Compound & Space group & Case & Theory & Remark & Result \\
\hline
hydrogenated amorphous silicon carbonitride (SiCN:H) with 21% H (modelled as Si46N32C26H28) & - & reaction Si-H + H2 → Si-H + H2 of one molecule with one Si-H bond, at one 1.49 Å bond picked as typical, with the attacked Si bonded to 1 H, 1 N and 2 C, and the leaving H to 1 Si & rev-vdW-DF2 on r2SCAN+rVV10 geometries & the same calculation in r2SCAN+rVV10 missed its lab check on reaction energies; the glass is a bond-switching model; this glass's gap and easiest reactions may be those of defects; an exchange, so it measures only a rearrangement of the glass & ΔEr (free gas + empty glass → reacted glass + free gaseous byproduct, < 0 if favorable) 0.00 eV \\
amorphous In-Ga-Zn oxide (In:Ga:Zn = 5:1:3) & - & O atom (bonded to 3 In and 1 Zn; to 2 In and 2 Zn without the defect; 3.73 Å from the defect) at an O vacancy (charge +2; the missing O was bonded to 1 In, 1 Ga and 1 Zn; nearest metals Ga at 1.8 Å, Zn at 2.1 Å, In at 2.4 Å, Zn at 3.3 Å and In at 3.4 Å) & DFT (r2SCAN) & not checked against measurements; a learned potential made the glass; without the cell's charged background, about 0.2 eV higher per unit of positive charge; with the core hole its sign may differ & initial-state O 1s core-level shift (CLS) from the mean O binding energy in the defect-free film 0.07 eV; initial-state chemical shift of the O 1s XPS binding energy from the same atom's defect-free value 0.33 eV \\
fluorine-passivated Ge(100)-2×1 surface with one fluorine atom on each dimer atom & - & etch step (*Ge)GeF3 + HF(g) → *GeH + GeF4(g) (HF breaking the last Ge-Ge back bond; once the site has reacted with 2 F2), simulation cell of 1.28 nm² & r2SCAN+rVV10 & other bonds change too & ZPE correction to the activation energy from the adsorbed state -0.13 eV; ZPE correction to ETS (referenced to the separated reactants) -0.06 eV \\
clean AlAs(110) & - & neutral Ge atom on Al's site, 1.36 nm² cell & rev-vdW-DF2//r2SCAN+rVV10 & r2SCAN+rVV10 missed its lab check & segregation energy from the sixth atomic layer to the top atomic layer, negative if favourable -0.77 eV; segregation energy from the sixth atomic layer to the second atomic layer, negative if favourable -0.20 eV; ΔE_seg from layer 6 to layer 3, negative when the atom prefers layer 3 -0.19 eV; E_seg(6→4), negative = favourable -0.07 eV \\
Pca2₁ Hf0.5Zr0.5O2 with La on 3.12% and P on 3.12% of the cation sites & - & fully relaxed, one Hf15Zr15LaPO64 SQS, uniform shift-across (SA) switching path through Pbcm, O passing through the cation planes & DFT-LDA & not checked against measurements & energy barrier for polarization reversal 151.3 meV per formula unit; reaction energy of polarization switching, E_final − E_initial, without dopant rearrangement 9.9 meV per formula unit; switched charge density along c divided by two (Ps) 72.6 μC/cm² \\
*MoCl5 + *SiI3 → *MoCl4 + *SiClI3 on Si-terminated Mo5Si3(110) & - & - & r2SCAN+rVV10//rev-vdW-DF2 & this method puts whole depositions too far uphill; a bond is so stretched that an adsorbate may be little more than its pieces & reaction energy for separately adsorbed reactants and products -0.93 eV \\
1H-MoS2 monolayer (free-standing) with two nearest-possible S vacancies on opposite faces, plus one C atom & - & translocation transition state & r2SCAN+rVV10 & - & distance to the membrane center plane 0.00 Å; Bader effective charge of C -1.24 e; local magnetic moment of C (PAW sphere) 0.00 μ_B; minimum C(guest)–Mo(sheet) distance 1.93 Å; maximum atomic displacement in the sheet 0.29 Å; ΔE_def of the membrane 1.26 eV \\
gaseous Hg(SiMe3)2 & - & from the crystal with space group Ccce, 4 formula units per primitive cell & rev-vdW-DF2 & - & permanent dipole moment 0.00 D; lowest harmonic frequency ω_min 5 cm^-1; average Hg–Si bond length 2.533 Å \\
post-reaction complex of the ligand exchange BBr3 + AlI3 → BBr2I + AlBrI2 in the gas phase & - & calculated as a singlet & r2SCAN-D4//ωB97X-D3(BJ) & not checked against measurements & 298 K enthalpy referenced to the isolated reactants -23.3 kJ/mol \\
amorphous InGaZnO4 & - & O atom (neighbours Ga at 1.89 Å (which has 3 O), Zn at 1.99 Å (4 O), Zn at 2.04 Å (4 O), In at 2.25 Å (5 O); 2.82 Å from the defect) at an O vacancy holding one H (charge 0; as H on metal; the missing O was bonded to 1 In, 1 Ga and 2 Zn; nearest metals Ga at 2.0 Å, Zn at 2.2 Å, In at 2.3 Å, Zn at 2.4 Å and In at 3.5 Å) & DFT (r2SCAN) & not checked against measurements; a learned potential made the glass; it may ionize in a larger cell; this form is never the stable one in HSE06 & one-third of the trace of the ¹⁷O hyperfine tensor -138 MHz; ¹⁷O hyperfine coupling Axx (smallest-magnitude principal value) -127 MHz; principal value of A(¹⁷O) with the second-largest magnitude -128 MHz; largest-magnitude ¹⁷O A-tensor principal component -160 MHz \\
orthorhombic (Pca2_1) ZrO2(001) ferroelectric capacitor with W(110) electrodes at zero bias & - & 8 cation planes thick, bcc W strained to fit the film, abrupt single-domain model, polarization counted from cubic fluorite, with 1/2 F added for each outermost cation at its top interface, polarized away from the top interface, planes counted from the interface that the polarization points away from & r2SCAN+rVV10 & not checked against measurements & mean net Bader charge on the cations of cation layer 1 2.59 e; mean net Bader charge on the cations of cation layer 2 2.68 e; mean net Bader charge on the cations of cation layer 3 2.68 e; mean net Bader charge on the cations of cation layer 4 2.68 e; mean net Bader charge on the cations of cation layer 5 2.68 e; mean net Bader charge on the cations of cation layer 6 2.68 e \\
a-GaZnO (Ga:Zn = 1:1) & - & O atom (bonded to 2 Ga and 1 Zn; 2.86 Å from the defect) at an O vacancy holding one H (charge -1; as H on metal; the missing O was bonded to 2 Ga and 1 Zn; nearest metals Ga at 1.2 Å, Ga at 1.8 Å, Zn at 2.1 Å, Ga at 3.4 Å and Ga at 3.7 Å) & LAK on r2SCAN geometries & such values missed their lab check; a learned potential made the glass; metals trap two of the electrons & oxygen-17 quadrupolar coupling C_Q 4.78 MHz \\
the reaction NH2NH* → NHNH* + H* on Ir(100) & - & - & RPBE//rev-vdW-DF2 & - & activation energy from the adsorbed reactant 0.80 eV \\
cubic tantalum(IV) carbide & Fm-3m, no. 225 & calcium-on-tantalum substitution & RPBE on r2SCAN geometries & not checked against measurements & solution energy of Ca relative to bulk Ca and bulk Ta 1.87 eV \\
adsorbate-free β-Si3N4(0001) & - & surface Si atom (bonded to 3 N, and to O of the adsorbate; 0.3 Å below the adsorbate-free surface's top heavy atom) beside intact adsorbed Ti(OiPr)4, areal coverage of 0.67 per square nanometer & r2SCAN ΔSCF on r2SCAN+rVV10 geometries & its lab check passed, but had no case like this; the surface is metastable, as it has a lower form & Si 2p3/2 binding energy (referenced to the vacuum level of the adsorbate-free surface, calibrated to one measured line) 107.65 eV; Si 2p3/2 BE shift from the substrate signal 0.84 eV; Si 2p3/2 BE shift from the substrate line (initial-state part only) 0.82 eV; relaxation contribution to the Si 2p3/2 chemical shift with respect to the substrate peak 0.02 eV \\
amorphous In-Ga-Zn oxide (In:Ga:Zn = 1:4:1) & - & Zn atom (bonded to 4 O; 3.30 Å from the defect) at an O vacancy (charge +2; the missing O was bonded to 2 Ga and 2 Zn; nearest metals Ga at 2.0 Å, Zn at 2.4 Å, Ga at 2.8 Å, Zn at 2.9 Å and Zn at 3.3 Å) & DFT (r2SCAN) & not checked against measurements; a learned potential made the glass; without the cell's charged background, about 0.2 eV higher per unit of positive charge; with the core hole its sign may differ & initial-state Zn 1s core-level shift (CLS) from the mean Zn binding energy in the defect-free film 0.17 eV; initial-state chemical shift of the Zn 1s XPS binding energy from the same atom's defect-free value 0.19 eV \\
a-GaZnO (Ga:Zn = 2:1) & - & Ga atom (with a share of the trapped electrons; neighbours O at 1.83, 1.86 and 1.91 Å; nearest metal Zn at 2.49 Å; 1.57 Å from the defect) at an O vacancy (charge 0; the missing O was bonded to 2 Ga and 1 Zn; nearest metals Ga at 1.5 Å, Ga at 1.6 Å, Zn at 1.6 Å, Zn at 3.7 Å and Ga at 3.8 Å) & DFT (r2SCAN) & a learned potential made the glass & gain ΔNs in sphere-integrated s-state occupation, referenced to the same atom in the defect-free system 0.06 \\
O substituting for N near the Si3N4/Al0.25Ga0.75N interfaces on both polar faces & - & 4.1 Å into Al0.25Ga0.75N from its metal-face (0001) plane, which forms interface 1 with Si3N4 & hybrid DFT (HSE06) & one site in one model; shallow levels aren't counted & stable charge from the valence band maximum to the conduction band minimum of Al0.25Ga0.75N 1 e \\
hafnium zirconate & Pc, no. 7 & yttrium-on-hafnium substitution complexed with a tungsten-on-hafnium substitution, polar orthorhombic phase, Hf and Zr in alternate (001) planes, charge 0, spin 1/2, about C1 symmetry, nucleus: W with 7 O at 1.89 to 2.25 Å, part of the defect and with the most spin & DD-PBE0 on HSE06 geometries & transition-metal guests' couplings missed their lab check; much of the isotropic part may be the PAW potential's error; the PAW potential made test molecules' isotropic parts too large; the orbital term is left out, and may be large; the isotropic part lacks core polarization & ¹⁸³W Fermi contact coupling a_iso -190 MHz \\
clean (0001) surface of ruthenium & - & C atom (in C6H18HfN3; bonded to 3 H and N; C-N 1.44 Å) of the adsorbed product of the step Hf(NMe2)4 → Hf(NMe2)3* + NMe2*, areal coverage of 0.99 per square nanometer & r2SCAN ΔSCF on r2SCAN+rVV10 geometries & not checked against measurements; the product may have lower forms & initial-state part of the C 1s shift (relative to C bonded to 3 H and N in gaseous Hf(NMe2)4, a mean over 8 such atoms, after adding the adsorbate-free surface's work function) 1.53 eV \\
wurtzite zinc monoxide & - & manganese-on-zinc substitution, defect conc. 1E20/cm³, zero charge, 5 unpaired e⁻ & HSE06 (partly with r2SCAN force constants) + T-matrix and Boltzmann transport & the same calculation in r2SCAN missed its lab check; leaves out scattering by the defect's spin or reorientation; the longest shear waves are probably too slow & mean phonon-defect scattering rate at 0.5 THz (force-constant perturbation only) 0.0046 ns⁻¹; mean phonon-defect scattering rate at 1 THz (force-constant perturbation only) 0.056 ns⁻¹ \\
hydroxylated α-Al2O3(0001), with 15.3 bridging OH per nm² & - & reaction O-H* + Ta(OEt)5 → O-Ta(OEt)4* + EtOH (first ligand exchange), in-plane supercell area of 1.37 nm² & r2SCAN+rVV10 & crowded by its periodic images & outward dipole change Δμ per cell (TS − initial surface) 0.07 e Å \\
single Co adatom at an A step (with a square microfacet) of Pt(111) & - & - & transition-state theory on PBEsol & the same calculation in r2SCAN+rVV10 missed its lab check on barriers & interlayer mass-transport rate per path, hopping mechanism, downward, at 25 °C 12000 s⁻¹; interlayer mass-transport rate per path, hopping mechanism, downward, at 100 °C 590000 s⁻¹; interlayer mass-transport rate per path, hopping mechanism, downward, at 250 °C 5e+07 s⁻¹; interlayer mass-transport rate per path, hopping mechanism, downward, at 400 °C 5.8e+08 s⁻¹ \\
amorphous In-Ga oxide (In:Ga = 1:2) & - & Ga atom (bonded to 4 O; 2.87 Å from the defect) at interstitial H (charge -1; as a hydroxyl; nearest metals Ga at 2.4 Å, In at 2.8 Å, Ga at 2.9 Å, Ga at 3.1 Å and Ga at 3.4 Å) & DFT (r2SCAN) & such values missed their lab check; a learned potential made the glass; metals trap two of the electrons, and in HSE06 such forms are almost never as stable as charge +1 & C_Q(⁷¹Ga) -21.3 MHz; electric field gradient asymmetry parameter 0.51 \\
gaseous In(OAc) & - & name: (acetato)indium & binary-encounter-Bethe (BEB) theory on G0W0 levels//ωB97X-D3(BJ) & this method missed its lab check & σ_max (total electron-impact ionization) 12.4 Å² \\
zinc blende gallium monoarsenide & F-43m, no. 216 & gold-on-gallium substitution, charge +1, spin 3/2, about C3v symmetry, nucleus: As with 4 Ga at 2.45 to 2.46 Å, 6.19 Å from the atom with the most spin, mean of 6 alike & hybrid DFT (HSE06) & the ground state is unsure; the isotropic part lacks core polarization; in a test radical the isotropic part was over 25% off the all-electron value & ⁷⁵As isotropic hfcc 4.11 MHz; axial hyperfine interaction parameter b for ⁷⁵As (where A∥ = a + 2b) 5.97 MHz \\
m-ZrO2(001) with 7.5 bridging OH nm⁻², after Br substitution of 1.9 OH nm⁻² & - & reaction OH(surface) + 1/2 Br2(g) → Br(surface) + 1/2 O2(g) + 1/2 H2(g), surface area of 1.07 nm² per cell & RPBE//r2SCAN+rVV10 & not checked against measurements & mean reaction energy between zero coverage and this coverage 1.80 eV \\
the reaction Ni(cyclo[C(CHCH3)CHCHCHCH])(EtCp)* → Ni(EtCp)* + cyclo[C(CHCH3)CHCHCHCH]* on Ni-terminated δ-Ni2Si(100) (axes b < a < c) & - & - & harmonic transition-state theory on r2SCAN+rVV10//rev-vdW-DF2 & the same calculation in rev-vdW-DF2 missed its lab check on barriers; an adsorbate's ring lies on the surface, and has nearly left its metal; the saddle has no imaginary mode on a rigid slab; the barrier may be too low, as DFT didn't follow the whole path & 200 °C forward rate constant, log10(k/s⁻¹) 7.2; 300 °C forward rate constant, log10(k/s⁻¹) 8.2; 400 °C forward rate constant, log10(k/s⁻¹) 8.8 \\
monoclinic InAl7N8 & Cm, no. 8 & scandium-on-aluminum substitution, ordered-alloy cell, site 2a, N coordination number 4, mean interatomic distance to these N atoms 1.91 Å & r2SCAN with HSE06 band edges + a polaron self-interaction correction & less sure for a partly filled d or f shell; may be too deep; a charge may not be stable; the host's gap may be too narrow & E(0/+1) - E_VBM 0.11 eV; donor ionization energy (0/+1) 4.42 eV \\
m-hafnium(IV) oxide & - & silver-on-hafnium substitution, charge -2, spin 1/2, about C1 symmetry, nucleus: O with 3 Hf at 2.08 to 2.20 Å and 1 Ag at 2.13 Å, 2.13 Å from the atom with the most spin & hybrid DFT (HSE06) & - & p-orbital spin population in the atom's PAW sphere 0.063 electrons \\
a bilayer of GaSe-type Ga2SSe (S-Ga-Ga-Se from the bottom) on PtSe2 in AbC BaaB stacking & - & sites lettered from the bottom, anions in capitals, strained to a common lattice & r2SCAN+rVV10 & not checked against measurements & VBM relative to the vacuum level above (at 0.21 of the way from Γ to K) -5.549 eV; fraction of the VBM probability density in layer 1 from the bottom 69 %; fraction of the VBM probability density in layer 2 from the bottom 31 %; vacuum-aligned CBM at fractional position 0.72 along Γ→K (top-side vacuum reference) -4.078 eV; contribution of layer 1 from the bottom to the conduction band minimum 99 %; contribution of layer 2 from the bottom to the conduction band minimum 1 % \\
zinc blende indium monophosphide & - & germanium-on-phosphorus substitution, charge 0, spin 1/2, about C1 symmetry, nucleus: In with 3 P at 2.56 to 2.58 Å and 1 Ge at 2.58 Å, 2.58 Å from the atom with the most spin & r2SCAN on HSE06 geometries & sensitive to the k-mesh; the isotropic part lacks core polarization; in a test radical the isotropic part was over 25% off the all-electron value & indium-115 isotropic HFC constant -56.9 MHz; axial component of the ¹¹⁵In hyperfine tensor, (A∥ − a_iso)/2 2.51 MHz \\